Simulation summary

r2SCAN, from the Fermi surface run on TiV3 [Fm-3m] finished: average plasma frequency ωp = 4.69 eV
r2SCAN, from the Fermi surface run on ordered Hf0.5Zr0.5C [P4/mmm] finished: average plasma frequency ωp = 3.21 eV
r2SCAN, from the Fermi surface run on Hf4CdC3 [P6_3/mmc] finished: average plasma frequency ωp = 3.53 eV
r2SCAN, from the Fermi surface run on Sr2CaPd [Pnma] finished: average plasma frequency ωp = 2.28 eV
r2SCAN, from the Fermi surface run on ordered Sr0.5Ca0.5Si2 [P-3m1] finished: average plasma frequency ωp = 2.89 eV
r2SCAN+rVV10, from the Fermi surface run on K3Hg4F12 [Pm] finished: average plasma frequency ωp = 1.77 eV
r2SCAN, from the Fermi surface run on YZr4N4 [I4/m] finished: average plasma frequency ωp = 4.07 eV
r2SCAN, from the Fermi surface run on Hf6PtSb2 [P-62m] finished: average plasma frequency ωp = 3.46 eV
r2SCAN, from the Fermi surface run on Hf7N8 [P-1] finished: average plasma frequency ωp = 4.90 eV
r2SCAN+rVV10, from the Fermi surface run on LiSr2Ge3 [Fmmm] finished: average plasma frequency ωp = 1.33 eV
r2SCAN, from the Fermi surface run on MgIrSb [F-43m] finished: average plasma frequency ωp = 6.56 eV
r2SCAN, from the Fermi surface run on Ta3AlC2 [P6_3/mmc] finished: average plasma frequency ωp = 1.75 eV
r2SCAN, from the Fermi surface run on Sc4TiN5 [I4/m] finished: average plasma frequency ωp = 3.95 eV
r2SCAN+rVV10, from the Fermi surface run on MgB [R-3m] finished: average plasma frequency ωp = 5.79 eV
r2SCAN, from the Fermi surface run on IrAl3 [P63/mmc] finished: average plasma frequency ωp = 3.45 eV
r2SCAN, from the Fermi surface run on Ni3B [Pnma] finished: average plasma frequency ωp = 3.56 eV
r2SCAN+rVV10, from the Fermi surface run on NaCoAs [P4/nmm] finished: average plasma frequency ωp = 2.80 eV
r2SCAN+rVV10, from the Fermi surface run on Au4InSb3 [Cmmm] finished: average plasma frequency ωp = 7.58 eV
r2SCAN+rVV10, from the Fermi surface run on In3Se2 [R-3m] finished: average plasma frequency ωp = 3.77 eV
r2SCAN, from the Fermi surface run on Hf3Te [I-4] finished: average plasma frequency ωp = 1.47 eV
r2SCAN, from the Fermi surface run on CaYZn4 [Immm] finished: average plasma frequency ωp = 4.67 eV
r2SCAN, from the Fermi surface run on A15 Ti3Sb finished: average plasma frequency ωp = 2.90 eV
r2SCAN, from the Fermi surface run on Ca2YIr4Ge4 [I-42m] finished: average plasma frequency ωp = 2.58 eV
r2SCAN, from the Fermi surface run on NaTc3As2 [C2/m] finished: average plasma frequency ωp = 3.23 eV
r2SCAN+rVV10, from the Fermi surface run on Bi3Sb2Te2 [C2/m] finished: average plasma frequency ωp = 3.47 eV
r2SCAN, from the Fermi surface run on Pd5InP [P4/mmm] finished: average plasma frequency ωp = 3.39 eV
r2SCAN+rVV10, from the Fermi surface run on Ba3CdGa [Cmcm] finished: average plasma frequency ωp = 2.69 eV
r2SCAN, from the Fermi surface run on Sc3As2S [P-3m1] finished: average plasma frequency ωp = 4.26 eV
r2SCAN, from the Fermi surface run on Sc2AgAl [Fm-3m] finished: average plasma frequency ωp = 3.48 eV
r2SCAN+rVV10, from the Fermi surface run on BaIn [Cmcm] finished: average plasma frequency ωp = 2.00 eV
r2SCAN, from the Fermi surface run on V4CN [C2/m] finished: average plasma frequency ωp = 4.10 eV
r2SCAN, from the Fermi surface run on Y2B3 [Cmcm] finished: average plasma frequency ωp = 3.38 eV